DFT results

bare Ru(0001) surface, reaction [C2H2N3]H* + HfCp(NMe2)3 → [C2H2N3]Hf(C5H5)(NMe2)2* + HNMe2 (HfCp(NMe2)3 = (cyclopentadienyl)tris(dimethylamido)hafnium) at a full inhibitor layer of 1,2,4-triazole (bound by triazole → C2H3N3*; 3.8 per nm²), less one molecule per cell,, surface cell area 1.57 nm², p = 10 Pa by transition-state theory on r²SCAN+rVV10 (remark: not checked against measurements; the separated products may be too high; with estimated vibrations) => Arrhenius activation energy of desorption of the gaseous product (250 °C) 1.35 eV, log10 of the prefactor of desorption of the gaseous product in s⁻¹ (250 °C) 19.0, log10 of the rate constant of desorption of the gaseous product in s⁻¹ (250 °C) 6.0
OH-terminated amorphous TiO2 (4.1 OH nm⁻²), reaction O-H* + Hf(NMe2)4 → O-Hf(NMe2)3* + HNMe2 (Hf(NMe2)4 = tetrakis(dimethylamido)hafnium) at a full inhibitor layer of acetic acid (bound by AcOH + OH* → C2H3O2* + H2O; 4.1 per nm²), less one molecule per cell,, surface cell area 1.46 nm², p = 10 Pa by transition-state theory on r²SCAN+rVV10 (remark: not checked against measurements; one patch of a glass that a learned potential made; with estimated vibrations) => Arrhenius activation energy of desorption of the gaseous product (250 °C) 0.57 eV, log10 of the prefactor of desorption of the gaseous product in s⁻¹ (250 °C) 18.0, log10 of the rate constant of desorption of the gaseous product in s⁻¹ (250 °C) 12.5
amorphous HfO2 with 6.7 OH per nm², reaction [C6H6N]* + Hf(MeCp)2Me2 → Me* + [C6H6N]Hf(MeCp)2Me (Hf(MeCp)2Me2 = dimethylbis(methylcyclopentadienyl)hafnium) at a full inhibitor layer of aniline (bound by aniline + OH* → C6H6N* + H2O; 4.2 per nm²), 1.19 nm² cell, gas at 10 Pa by transition-state theory on r²SCAN+rVV10 (remark: not checked against measurements; one patch of a glass that a learned potential made; with estimated vibrations) => Arrhenius activation energy of desorption of the gaseous product (250 °C) 1.10 eV, log10 of the prefactor of desorption of the gaseous product in s⁻¹ (250 °C) 19.9, log10 of the rate constant of desorption of the gaseous product in s⁻¹ (250 °C) 9.3
hydroxylated (-111) surface of monoclinic ZrO2, with 4.5 bridging OH groups per nm², reaction O-H* + Mo(MeCp)(CO)2(NO) → O-Mo(CO)2(NO)* + MeCpH (Mo(MeCp)(CO)2(NO) = dicarbonyl(methylcyclopentadienyl)(nitrosyl)molybdenum), surface cell area 1.33 nm², p = 10 Pa by transition-state theory on ωB97M-V//r²SCAN+rVV10 (remark: not checked against measurements; with estimated vibrations) => Arrhenius activation energy of desorption of the gaseous product (250 °C) 0.49 eV, log10 of the rate constant of desorption of the gaseous product in s⁻¹ (250 °C) 12.6
OH-terminated amorphous Al2O3 (7.2 OH nm⁻²), reaction Mo(MeCp)(CO)2(NO) → Mo(MeCp)(CO)(NO)* + CO (Mo(MeCp)(CO)2(NO) = dicarbonyl(methylcyclopentadienyl)(nitrosyl)molybdenum), surface cell area 1.11 nm², p = 10 Pa by transition-state theory on HSE06-D3(BJ)//r²SCAN+rVV10 (remark: not checked against measurements; one patch of a glass that a learned potential made; the slab has a lower form) => Arrhenius activation energy of desorption of the gaseous product (250 °C) 0.12 eV, log10 of the rate constant of desorption of the gaseous product in s⁻¹ (250 °C) 12.6
hexagonal La2O3(0001) surface with a hydroxyl density of 10.0 OH/nm², reaction O-H* + SiMe3(NMe2) → O-SiMe3* + HNMe2 (SiMe3(NMe2) = (dimethylamino)trimethylsilane), surface cell area 1.20 nm², p = 10 Pa by transition-state theory on rev-vdW-DF2//r²SCAN+rVV10 (remark: not checked against measurements; the slab has a lower form; the surface has many forms, and lower ones may exist) => Arrhenius activation energy of desorption of the gaseous product (250 °C) 0.51 eV, log10 of the rate constant of desorption of the gaseous product in s⁻¹ (250 °C) 11.4
amorphous Si3N4 with 4.3×10¹⁴ cm⁻² NH2 and 4.3×10¹⁴ cm⁻² NH, reaction N-H* + MoCl5 → N-MoCl4* + HCl at a full inhibitor layer of butylamine (bound by BuNH2 → C4H11N*; 1.7 per nm²), less one molecule per cell,, surface cell area 1.16 nm², p = 10 Pa by transition-state theory on rev-vdW-DF2//r²SCAN+rVV10 (remark: not checked against measurements; its edge-sharing tetrahedra may be unusually reactive; one patch of a glass that a learned potential made; the separated products may be too high; the slab has a lower form; with estimated vibrations) => Arrhenius activation energy of desorption of the gaseous product (400 °C) 0.75 eV, log10 of the rate constant of desorption of the gaseous product in s⁻¹ (400 °C) 10.4
amorphous SiO2 with 4.1 OH per nm², reaction [C2F3O2]* + Ru(tmm)(CO)3 → [C2F3O2]Ru(tmm)(CO)2* + CO (Ru(tmm)(CO)3 = tricarbonyl(trimethylenemethane)ruthenium) at a full inhibitor layer of CF3COOH (bound by CF3COOH + OH* → C2O2F3* + H2O; 3.4 per nm²), 1.45 nm² cell, gas at 10 Pa by transition-state theory on rev-vdW-DF2//r²SCAN+rVV10 (remark: not checked against measurements; one patch of a glass that a learned potential made; the slab has a lower form; with estimated vibrations) => Arrhenius activation energy of desorption of the gaseous product (250 °C) 0.34 eV, log10 of the rate constant of desorption of the gaseous product in s⁻¹ (250 °C) 11.9
bare Cu(111) surface, reaction C6H13S* + H2 → HexSH + H* at a full inhibitor layer of hexanethiol (bound by HexSH → C6H13S* + ½ H2; 6.1 per nm²), surface cell area 1.48 nm², p = 10 Pa by transition-state theory on rev-vdW-DF2//r²SCAN+rVV10 (remark: r2SCAN+rVV10 missed its lab check on layers' densities and losses) => Arrhenius activation energy of desorption of the gaseous product (250 °C) 1.07 eV, log10 of the rate constant of desorption of the gaseous product in s⁻¹ (250 °C) 9.2
Cu2O(100) with 5.6 bridging OH/nm² (model of native copper oxide), reaction Ru(EtCp)2 → C14H17Ru* + H* (by C-H scission, and then H2O leaves to the gas; Ru(EtCp)2 = bis(ethylcyclopentadienyl)ruthenium) at a full inhibitor layer of (dimethylamino)trimethylsilane (bound by SiMe3(NMe2) + H* → SiC3H9* + C2H7N; 2.8 per nm²), surface cell area 1.43 nm², p = 10 Pa by transition-state theory on HSE06-D3(BJ)//r²SCAN+rVV10 (remark: not checked against measurements; a surface atom is drawn up, over an unknown barrier; with estimated vibrations) => Arrhenius activation energy of desorption of the gaseous product (250 °C) 1.31 eV, log10 of the rate constant of desorption of the gaseous product in s⁻¹ (250 °C) 3.8
TiN(111) covered by a complete O layer continuing the N sublattice, with H on one third of the O atoms, reaction O-H* + HfCp2Cl2 → O-Hf(C5H5)2Cl* + HCl (HfCp2Cl2 = dichlorobis(cyclopentadienyl)hafnium), surface cell area 0.93 nm², p = 10 Pa by transition-state theory on r²SCAN+rVV10 (remark: not checked against measurements) => Arrhenius activation energy of desorption of the gaseous product (250 °C) 0.38 eV, log10 of the prefactor of desorption of the gaseous product in s⁻¹ (250 °C) 15.1, log10 of the rate constant of desorption of the gaseous product in s⁻¹ (250 °C) 11.4
OH-terminated amorphous Ta2O5 (4.7 OH nm⁻²), reaction [C4H9O3P]H* + Ru(EtCp)2 → [C4H9O3P]Ru(EtCp)* + EtCpH (Ru(EtCp)2 = bis(ethylcyclopentadienyl)ruthenium) at a full inhibitor layer of butylphosphonic acid (bound by BuPO3H2 + OH* → PC4H10O3* + H2O; 4.7 per nm²), less one molecule per cell,, surface cell area 1.27 nm², p = 10 Pa by transition-state theory on optB88-vdW//r²SCAN+rVV10 (remark: not checked against measurements; one patch of a glass that a learned potential made; the reference layer relaxed to a lower form; the separated products may be too high; the slab has a lower form; with estimated vibrations) => Arrhenius activation energy of desorption of the gaseous product (250 °C) 1.63 eV, log10 of the rate constant of desorption of the gaseous product in s⁻¹ (250 °C) 4.0
H-passivated Si(100)-2×1 with each dimer atom bonded to one H, reaction Si-H* + MoOF4 → Si-F* + MoHOF3, surface cell area 1.18 nm², p = 10 Pa by transition-state theory on r²SCAN+rVV10 (remark: not checked against measurements) => Arrhenius activation energy of desorption of the gaseous product (250 °C) 0.40 eV, log10 of the prefactor of desorption of the gaseous product in s⁻¹ (250 °C) 16.9, log10 of the rate constant of desorption of the gaseous product in s⁻¹ (250 °C) 13.0
a-WO3 surface (4.1 OH nm⁻²) representing the native oxide of tungsten, reaction C2H3O2* + H* → AcOH at a full inhibitor layer of acetic acid (bound by AcOH + OH* → C2H3O2* + H2O; 3.4 per nm²), cell footprint 1.46 nm² by transition-state theory on r²SCAN+rVV10 (remark: this method missed its lab check on layers' densities and losses; one patch of a glass that a learned potential made) => Arrhenius activation energy of desorption of the gaseous product (250 °C) 0.74 eV, log10 of the prefactor of desorption of the gaseous product in s⁻¹ (250 °C) 18.3, log10 of the rate constant of desorption of the gaseous product in s⁻¹ (250 °C) 11.1
bare Mo(110), reaction C4H10N* → C4H9N + H* at a full inhibitor layer of butylamine (bound by BuNH2 → C4H10N* + ½ H2; 5.9 per nm²), 1.54 nm² cell by transition-state theory on rev-vdW-DF2//r²SCAN+rVV10 (remark: r2SCAN+rVV10 missed its lab check on layers' densities and losses) => Arrhenius activation energy of desorption of the gaseous product (250 °C) 1.91 eV, log10 of the rate constant of desorption of the gaseous product in s⁻¹ (250 °C) 1.0
OH-terminated disordered RuO2 layer on Ru(0001) at 3.8 OH/nm², modelling native ruthenium oxide, reaction [C4H9S]* + Ru(tmm)(CO)3 → [C4H9S]Ru(tmm)(CO)2* + CO (Ru(tmm)(CO)3 = tricarbonyl(trimethylenemethane)ruthenium) at a full inhibitor layer of butanethiol (bound by BuSH + OH* → C4H9S* + H2O; 3.8 per nm²), less one molecule per cell,, surface cell area 1.57 nm², p = 10 Pa by transition-state theory on rev-vdW-DF2//r²SCAN+rVV10 (remark: not checked against measurements; its electronic state is in doubt; one patch of a glass that a learned potential made; the reference layer relaxed to a lower form; with estimated vibrations) => Arrhenius activation energy of desorption of the gaseous product (250 °C) 0.23 eV, log10 of the rate constant of desorption of the gaseous product in s⁻¹ (250 °C) 12.4